Computed values

PET-OMAD-S (machine-learned potential) gives hexagonal C2N4TaZr5 (P-6m2) an elastic stiffness c44 of 126.1 GPa, a Hill-averaged Poisson ratio of 0.241, a longitudinal sound velocity v_l (polycrystalline) of 7.087 km s⁻¹, a shear sound speed (polycrystalline) of 4.139 km s⁻¹ and a Debye temperature from elastic constants of 600.2 K.

PET-OMAD-S+D3(BJ) (machine-learned potential) predicts that hexagonal Br2HLu (P63/mmc) has an elastic stiffness c44 of 7.70 GPa and a Hill-averaged Poisson ratio of 0.250.

PBEsol gives rhombohedral Cd4Se2Te3Zn (R3m) an elastic stiffness c44 of 13.49 GPa, a Hill-averaged Poisson ratio of 0.352, a longitudinal sound velocity v_l (polycrystalline) of 3.368 km s⁻¹, a shear sound speed (polycrystalline) of 1.611 km s⁻¹ and a Debye temperature from elastic constants of 172.6 K.

MACE-MPA-0 (machine-learned potential) predicts that tetragonal Cu2MnNi (I-4m2) has an elastic stiffness c44 of 95.97 GPa, a Hill-averaged Poisson ratio of 0.308, a longitudinal sound velocity v_l (polycrystalline) of 5.285 km s⁻¹, a shear sound speed (polycrystalline) of 2.784 km s⁻¹ and a Debye temperature from elastic constants of 402.4 K.

PET-OMat-S (machine-learned potential) gives hexagonal InN2SiTi4 (P-6m2) an elastic stiffness c44 of 109.2 GPa, a Hill-averaged Poisson ratio of 0.247, a longitudinal sound velocity v_l (polycrystalline) of 7.004 km s⁻¹, a shear sound speed (polycrystalline) of 4.061 km s⁻¹ and a Debye temperature from elastic constants of 563.8 K.

PET-OMat-S (machine-learned potential) predicts that rhombohedral CSiTi2 (R3m) has an elastic stiffness c44 of 111.0 GPa, a Hill-averaged Poisson ratio of 0.233, a longitudinal sound velocity v_l (polycrystalline) of 8.374 km s⁻¹, a shear sound speed (polycrystalline) of 4.944 km s⁻¹ and a Debye temperature from elastic constants of 693.5 K.

SevenNet-l3i5 (machine-learned potential) predicts that W2Co3Cu (R-3m) has an elastic stiffness c44 of 114.2 GPa, a Hill-averaged Poisson ratio of 0.304, a longitudinal sound velocity v_l (polycrystalline) of 5.788 km s⁻¹, a shear sound speed (polycrystalline) of 3.070 km s⁻¹ and a Debye temperature from elastic constants of 441.0 K.

PBEsol gives stannite Cu2GeHgTe4 (I-42m) an elastic stiffness c44 of 29.65 GPa, a Hill-averaged Poisson ratio of 0.326, a longitudinal sound velocity v_l (polycrystalline) of 3.489 km s⁻¹, a shear sound speed (polycrystalline) of 1.774 km s⁻¹ and a Debye temperature from elastic constants of 194.9 K.

r2SCAN gives cubic AlIrMgZr (F-43m) an elastic stiffness c44 of 102.8 GPa, a Hill-averaged Poisson ratio of 0.305, a longitudinal sound velocity v_l (polycrystalline) of 5.366 km s⁻¹, a shear sound speed (polycrystalline) of 2.844 km s⁻¹ and a Debye temperature from elastic constants of 371.4 K.

GFN1-xTB (tight binding) predicts that trigonal AlAsGa2P2 (P-3m1) has an elastic stiffness c44 of 36.56 GPa, a Hill-averaged Poisson ratio of 0.320, a longitudinal sound velocity v_l (polycrystalline) of 5.162 km s⁻¹, a shear sound speed (polycrystalline) of 2.657 km s⁻¹ and a Debye temperature from elastic constants of 336.2 K.

SevenNet-l3i5 (machine-learned potential) gives KCO3 (R-3c) an elastic stiffness c44 of 8.80 GPa, a Hill-averaged Poisson ratio of 0.306, a longitudinal sound velocity v_l (polycrystalline) of 3.813 km s⁻¹, a shear sound speed (polycrystalline) of 2.016 km s⁻¹ and a Debye temperature from elastic constants of 250.9 K.

HSE12s gives cubic Mn4NbPb (F-43m) an elastic stiffness c44 of 40.91 GPa, a largest local magnetic moment (spin contribution) of 4.401 Bohr magnetons, a Hill-averaged Poisson ratio of 0.283, a longitudinal sound velocity v_l (polycrystalline) of 3.718 km s⁻¹, a shear sound speed (polycrystalline) of 2.047 km s⁻¹ and a Debye temperature from elastic constants of 250.7 K.